clean α-Al2O3(0001) surface, N atom (bonded to 2 C and Si) of intact adsorbed SiH(NMe2)3, coverage 0.73 per nm² / PBEsol ΔSCF on r2SCAN+rVV10 geometries (remark: its lab check passed, but had no case like this) / binding energy E_b of the nitrogen 1s level with respect to the vacuum level of the surface without adsorbates (calibrated to one measured line) 404.93 eV
bare (0001) face of beta-Si3N4, surface N atom (bonded to 3 Si, and to Al of the adsorbate; level with the adsorbate-free surface's top heavy atom) beside intact adsorbed AlMe3, coverage 0.67 per nm² / PBEsol ΔSCF on r2SCAN+rVV10 geometries (remark: its lab check passed, but had no case like this; the surface is metastable, as it has a lower form; at best metastable, as a reacted form is lower) / binding energy E_b of the nitrogen 1s level with respect to the vacuum level of the surface without adsorbates (calibrated to one measured line) 403.99 eV / N 1s binding energy shift relative to the substrate peak 1.18 eV
pristine (001) facet of C54-type TiSi2, N atom (bonded to 2 H and N, and to Ti of the surface) of intact adsorbed N2H4, coverage 0.64 per nm² / r2SCAN ΔSCF on r2SCAN+rVV10 geometries (remark: its lab check passed, but had no case like this; the thin slab distorts; the surface is metastable, as it has a lower form) / E_B(N 1s) (E_F = 0, calibrated to one experimental line) 401.17 eV
α-cristobalite SiO2(101) surface with 4.9 single silanol groups per nm², N atom (in H3N2Ru; bonded to H, N and Ru; accepting an H bond from O) of the adsorbed product of the step O-Ru(C5H5)* + N2H4 → O-Ru(NHNH2)* + CpH (earlier: RuCp2 binds at O-H and loses Cp as CpH), coverage 0.61 per nm² / PBEsol ΔSCF on r2SCAN+rVV10 geometries (remark: its lab check passed, but had no case like this; the product may have lower forms) / binding energy E_b of the nitrogen 1s level with respect to the vacuum level of the surface without adsorbates (calibrated to one measured line) 405.46 eV
(111)-oriented CoSi2 with a bare surface ending in the atomic planes Si, Co, Si, N atom (bonded to 2 C and Sn, and to Si of the surface; N-C 1.48 to 1.49 Å, N-Sn 2.33 Å, N-surface Si 1.94 Å) of intact adsorbed Sn(NMe2)4, coverage 0.91 per nm² / RPBE ΔSCF on r2SCAN+rVV10 geometries (remark: its lab check passed, but had no case like this; partly dissociated, with a bond stretched by over 18%; at best metastable, as a reacted form is lower) / E_B(N 1s) (E_F = 0, calibrated to one experimental line) 399.18 eV
sandwich of non-crystalline HfO2 between TaN(001) slabs (oxygen content raised by 4.8 atoms per nm²), N atom (bonded to 5 Ta at 2.15 to 2.36 Å; in the electrode's outer plane) in a stack / r2SCAN ΔSCF (remark: atoms' shifts narrowly missed their lab check; one small model of the interface; the stack has a lower, rebuilt form) / E_B(N 1s) relative to E_F, calibrated to one measured peak 397.29 eV / N 1s BE shift vs. the electrode-interior average -0.73 eV
bare TiN(100), surface N atom (bonded to 5 Ti, and to In of the adsorbate; level with the adsorbate-free surface's top heavy atom) beside intact adsorbed InMe3, coverage 0.86 per nm² / RPBE ΔSCF on r2SCAN+rVV10 geometries (remark: its lab check passed, but had no case like this) / E_B(N 1s) (E_F = 0, calibrated to one experimental line) 397.10 eV / N 1s binding energy shift relative to the substrate peak -0.12 eV
bare Ru(0001) surface, N atom (bonded to H and 2 C, and to Ru of the surface) of intact adsorbed imidazole, coverage 0.99 per nm² / RPBE ΔSCF on r2SCAN+rVV10 geometries (remark: its lab check passed, but had no case like this) / E_B(N 1s) (E_F = 0, calibrated to one experimental line) 400.19 eV
bare Rh(111) surface, N atom (bonded to 2 C and Hf) of intact adsorbed Hf(NMe2)4, coverage 1.01 per nm² / PBEsol ΔSCF on r2SCAN+rVV10 geometries (remark: its lab check passed, but had no case like this; the hole is probably overscreened in this small cell; a charge-transfer final state, so the main line may lie higher) / E_B(N 1s) (E_F = 0, calibrated to one experimental line) 398.05 eV
aminated monoclinic HfO2(001), with 3.8 bridging NH2 and 3.8 bridging OH per nm², N atom (bonded to 2 H and C, and to Hf of the surface; donating an H bond to O) of intact adsorbed aniline, coverage 0.95 per nm² / HSE06 ΔSCF on r2SCAN+rVV10 geometries (remark: its lab check passed, but had no case like this; the surface is metastable, as it has a lower form) / binding energy E_b of the nitrogen 1s level with respect to the vacuum level of the surface without adsorbates (calibrated to one measured line) 404.49 eV
TiN(001)–amorphous HfO2–TiN(001) junction, N atom (bonded to 1 Al at 2.06 Å and 4 Ti at 2.08 to 2.16 Å; bonded to the added Al; in the electrode's outer plane) at Al on Ti's site (0.3 Å outside the electrode's outer plane) in a stack / LAK ΔSCF on r2SCAN geometries (remark: atoms' shifts narrowly missed their lab check; one small model of the interface; the stack has a lower, rebuilt form) / E_B(N 1s) relative to E_F, calibrated to one measured peak 396.41 eV / shift in the nitrogen 1s binding energy from its average in the interior of the electrode in the structure without the defect -0.65 eV
bare, unpassivated (100) ZrN, surface N atom (bonded to 6 Zr; 2.3 Å below the surface's top heavy atom; one of 13 alike) / RPBE ΔSCF on r2SCAN+rVV10 geometries (remark: its lab check passed, but had no case like this) / E_B(N 1s) (E_F = 0, calibrated to one experimental line) 397.49 eV / N 1s binding energy shift relative to the substrate peak 0.20 eV